At the HSE06@PBE level, a sheet of monoclinic SbAsO4 [P21/m] (2 monolayers) shows an electron affinity χ of 2.48 eV.
According to rev-vdW-DF2, Al substituting for Sn in α-SnSe [Pnma] (6.25% Al) has an a-axis lattice constant of 11.90 Å, a b lattice parameter of 4.188 Å, a c of 4.345 Å, a mean dopant-site bond length (CN = 3) of 2.444 Å and a volume change per atom of -1.051 %.
According to DFT (PBEsol), a V_{O}^× center (site 4 of 8) in triclinic Mo2GaLiO8 [P-1] (supercell of 24 atoms) has a mean radial shift ⟨Δr⟩ of the defect's first neighbours (negative if inward) of -0.152 Å and a largest atomic shift in the host crystal of 0.658 Å.
According to MACE-MPA-0 (machine-learned potential), ThCo2Si2 [I4/mmm] has a bulk modulus K of 150 GPa.
In the lab, SiO2 (amorphous) shows an electron affinity of 0.9 eV (300 K, approximate). At the vdW-DF-cx level, the (100) surface of stishovite (SiO2) [P42/mnm] (10.5 Å film) shows an electron affinity χ of 3.97 eV.
At the DFT (PBEsol) level, an In_{Si} center (site 1 of 4) in orthorhombic Si6C5Ge [Pmm2] (substituted fraction x = 1/24) shows a D(E) averaged from about 0.4 eV below to about 0.4 eV above EF of 0.064 states/eV per atom.
As measured, Te (P3121) has an ionisation energy of 4.9 eV (photoemission threshold). At the r2SCAN meta-GGA level, trigonal Te (0001) [P3221] (11.9 Å thick film) shows a VBM depth below vacuum of 5.35 eV.
At the DFT (PBE) level, delta-TiH2 (remark: doubtful: the average over energy may be far from the value at the Fermi level itself, and can even change the other way) shows a D(E) averaged from about 0.4 eV below to about 0.4 eV above EF of 0.471 states/eV per atom.
According to PBE+D3(BJ), a Ti_{S}^× center (next to 3 Ti) in trigonal PtTiS4 [P-3m1] (supercell of 24 atoms) has a D(E) averaged from about 0.4 eV below to about 0.4 eV above EF of 0.565 states/eV per atom.
According to DFT (PBEsol), the (11-20) surface of InScN2 [P3m1] (3.5 Å film) has an electron affinity χ of 2.97 eV.
According to revTPSS, the (110) surface of chalcopyrite LiInTe2 [I-42d] (13.8 Å film) has a VBM depth below vacuum of 5.69 eV.
According to PBE+D3(BJ), CuAu-type InMg (110) (14.0 Å thick film) has a D(E) averaged from about 0.2 eV below to about 0.2 eV above EF of 0.458 states/eV per atom.